First-principles data

In<sub>3</sub>Zr (I4/mmm) by r2SCAN+rVV10 => crystal density 8.20 g/cc, E<sub>hull</sub> (compound itself excluded from the hull) -28 meV/atom, cohesive energy per atom 3.84 eV atom⁻¹, density of states at the Fermi level 0.32 per eV per atom
GaSrSiH (P3m1) by r2SCAN+rVV10 => crystal density 4.19 g/cc, E<sub>hull</sub> (compound itself excluded from the hull) -21 meV/atom, cohesive energy per atom 3.56 eV atom⁻¹
MnMg<sub>26</sub>O<sub>27</sub> (Fm-3m) by DFT (r2SCAN) (remark: the magnetic order is undecided) => magnetic moment per atom 0.1 μB/atom
thallium(I) orthoborate (P6<sub>3</sub>/m) by DFT (r2SCAN) => formation energy per atom -1.5 eV atom⁻¹
ThMg2Si2 (P4/mmm) by DFT (r2SCAN) => formation energy per atom -0.5 eV atom⁻¹
barium metatantalate (P-31m) by G₀W₀@r2SCAN => minimum direct G0W0 band gap (r2SCAN starting point) 6.80 eV, minimum direct gap minus fundamental gap from G0W0 on top of r2SCAN 0.17 eV [measured: BaTa2O6 (tetragonal, P4/mbm): band gap = 3.8 eV]
AlIr<sub>2</sub>Lu<sub>2</sub> (Immm) by DFT (r2SCAN) => V/N 19 Å³ per atom
Ta<sub>3</sub>YO<sub>9</sub> (P2<sub>1</sub>/m) by DFT (r2SCAN) => magnetic moment per atom 0.0 μB/atom
Sn<sub>3</sub>Li (211) (I4/mmm) by r2SCAN+rVV10 => specific surface energy 0.5 J/m^2
tantalum orthoborate (I4<sub>1</sub>/amd) by G₀W₀@r2SCAN => minimum direct G0W0 band gap (r2SCAN starting point) 5.66 eV, minimum direct gap minus fundamental gap from G0W0 on top of r2SCAN 0.04 eV
ordered Ga<sub>0.9375</sub>Al<sub>0.0625</sub>N (P3m1) by r2SCANh => formation energy per atom -0.7 eV atom⁻¹
TiSi<sub>31</sub> (411) (I-43m) by DFT (r2SCAN) (remark: may be polar) => specific surface energy 1.5 J/m^2
Ir<sub>2</sub>BaGe<sub>2</sub> (I4/mmm) by r2SCAN+rVV10 => V/N 21 Å³ per atom
ReSc<sub>2</sub>Li (Fm-3m) by DFT (r2SCAN) => V/N 18 Å³ per atom
wurtzite gallium mononitride, Fe replacing Ga by r2SCAN, against HSE06's band edges => donor depth below E<sub>c</sub> 2.62 eV, acceptor energy level E<sub>A</sub> measured from the top of the valence band 3.07 eV, deepest defect energy level (above the VBM or below the CBM, whichever is closer) 0.58 eV
Zn<sub>16</sub>SbS<sub>15</sub> (I-43m) by DFT (r2SCAN) => formation energy per atom -0.9 eV atom⁻¹
Si<sub>31</sub>Bi (I-43m) by DFT (r2SCAN) => magnetic moment per atom 0.0 μB/atom
In<sub>2</sub>PtLi (Fm-3m) by DFT (r2SCAN) => V/N 18 Å³ per atom
diamond cubic elemental silicon (110) by DFT (r2SCAN) => specific surface energy 1.7 J/m^2 [measured: surface energy = 1.81 J/m² (single crystal, (110) face, double cantilever beam)]
Ti3PbC (Pm-3m), (100) surface by r2SCAN+rVV10 => specific surface energy 1.7 J/m^2
BiGa<sub>27</sub>As<sub>26</sub> (F-43m) by hybrid DFT (HSE06) => calculated bandgap 1.1 eV
AlZrAu<sub>2</sub> (111) (Fm-3m) by r2SCAN+rVV10 => specific surface energy 1.5 J/m^2
Zr2ON2 (C2/m), C on N's site by the study of a defect (r2SCAN, along one configuration coordinate) => defect electron-phonon coupling strength (Huang-Rhys S) 9.0
CrMg<sub>26</sub>O<sub>27</sub> (I4/mmm) by DFT (r2SCAN) (remark: the magnetic order is undecided) => magnetic moment per atom 0.1 μB/atom